DFT results

the binding of neutral C₆H₉NO₆ to [Ti(OH)₄(H₂O)₂] in water yielding [Ti(C₆H₆NO₆)(OH)(H₂O)] and 4 H₂O (ligand, in any protonation state: nitrilotriacetate) was studied in LC-ωPBE-D3(BJ)/SMD//B3LYP-D4 with no outer waters (remark: not checked against measurements, and ωB97M-V/SMD's mean absolute error on binding constants is 8.1 log units), where its log10(Keq) at T = 25 °C equals 22.1.

Within DLPNO-CCSD(T)/CBS//B3LYP-D4 plus ωB97M-V/SMD solvation with no outer waters, the aqueous equilibrium [WO4]²⁻ + H3PO4 + H2O ⇌ [WO2(HPO4)(OH)2(H2O)]²⁻ (ligand, in any protonation state: phosphate) (remark: not checked against measurements, and ωB97M-V/SMD's mean absolute error on binding constants is 8.1 log units) is found to have a log10(Keq) at T = 25 °C of 7.6.

the substitution step from [Sb(OH)₃] + C₆H₆O₂ to [Sb(C₆H₄O₂)(OH)(H₂O)] + H₂O in water (ligand, in any protonation state: catecholate) was studied in ωB97M-V/C-PCM//B3LYP-D4 with no outer waters (remark: not checked against measurements, and ωB97M-V/SMD's mean absolute error on binding constants is 8.1 log units), where its log10(Keq) at T = 25 °C equals 2.0.

Within r2SCAN-D4/SMD//B3LYP-D4 with no outer waters, the formation of [Ge(C₆H₄O₂)(OH)₄]²⁻ and 2 H₂O from [Ge(OH)₆]²⁻ and C₆H₆O₂ in aqueous solution (ligand, in any protonation state: catecholate) (remark: not checked against measurements, and ωB97M-V/SMD's mean absolute error on binding constants is 8.1 log units) is found to have a log10(Keq) at T = 25 °C of 13.8.

Within ωB97M-V/C-PCM//B3LYP-D4 with no outer waters, the aqueous equilibrium [AsO2(OH)2]⁻ + C3H4O4 ⇌ [As(C3H2O4)(OH)4]⁻ (ligand, in any protonation state: malonate) (remark: not checked against measurements, and ωB97M-V/SMD's mean absolute error on binding constants is 8.1 log units) is found to have a log10(Keq) at T = 25 °C of -0.9.

Within r2SCAN-D4/SMD//B3LYP-D4 with 12 explicit outer waters, [MoO₄]²⁻ + H₄SiO₄ ⇌ [MoO₃(H₂SiO₄)]²⁻ + H₂O in water (ligand, in any protonation state: silicate) (remark: not checked against measurements, and ωB97M-V/SMD's mean absolute error on binding constants is 1.8 log units) is found to have a log10(Keq) at T = 25 °C of -5.7.

Within ωB97M-V/SMD//B3LYP-D4 with 12 explicit outer waters, [HfCl₂(OH)₂(H₂O)₂](aq) + H⁺(aq) + Cl⁻(aq) = [HfCl₃(OH)(H₂O)₂](aq) + H₂O (remark: not checked against measurements, and ωB97M-V/SMD's mean absolute error on binding constants is 1.8 log units) is found to have a log10(Keq) at T = 25 °C of -0.4 and a standard reaction free energy ΔG° at 25 °C of 2.1 kJ mol⁻¹.

Within ωB97M-V/SMD//B3LYP-D4 with no outer waters, the binding of neutral C₆H₁₃NO₄ to [Ti(OH)₄(H₂O)₂] in water yielding [Ti(C₆H₁₁NO₄)(OH)₂] and 4 H₂O (ligand, in any protonation state: bicinate) (remark: not checked against measurements, and ωB97M-V/SMD's mean absolute error on binding constants is 8.1 log units) is found to have a log10(Keq) at T = 25 °C of 13.7 and a standard reaction free energy ΔG° at 25 °C of -78.3 kJ mol⁻¹.

Within ωB97M-V/SMD//B3LYP-D4 with 12 explicit outer waters plus a DLPNO-CCSD(T) correction found without them, [TiOF₃(OH)]²⁻ + HF ⇌ [TiOF₄]²⁻ + H₂O in water (remark: not checked against measurements, and ωB97M-V/SMD's mean absolute error on binding constants is 1.8 log units) is found to have a log10(Keq) at T = 25 °C of 5.5.

the aqueous equilibrium [VOCl(OH)(H2O)3]⁺ + Cl⁻ + H⁺ ⇌ [VOCl2(H2O)3]⁺ + H2O was studied in r2SCAN-D4/SMD//B3LYP-D4 with 12 explicit outer waters (remark: not checked against measurements, and ωB97M-V/SMD's mean absolute error on binding constants is 1.8 log units), where its log10(Keq) at T = 25 °C equals -7.5.

Within r2SCAN-D4/SMD//B3LYP-D4 with no outer waters, the binding of neutral C₃H₇NO₂ to [Hf(OH)₄(H₂O)₂] in water yielding [Hf(C₃H₆NO₂)(OH)₃(H₂O)] and 2 H₂O (ligand, in any protonation state: L-alaninate) (remark: not checked against measurements, and ωB97M-V/SMD's mean absolute error on binding constants is 8.1 log units) is found to have a log10(Keq) at T = 25 °C of 5.5.

Within ωB97M-V/SMD//B3LYP-D4 with no outer waters, the substitution step from [RuO(OH)₄] + H₂O₂ to [RuO(O₂)(OH)₂(H₂O)] + H₂O in water (ligand, in any protonation state: peroxide) (remark: not checked against measurements, and ωB97M-V/SMD's mean absolute error on binding constants is 8.1 log units; a ligand is largely a radical, so the oxidation state is only formal) is found to have a log10(Keq) at T = 25 °C of 5.0 and a standard reaction free energy ΔG° at 25 °C of -28.7 kJ mol⁻¹.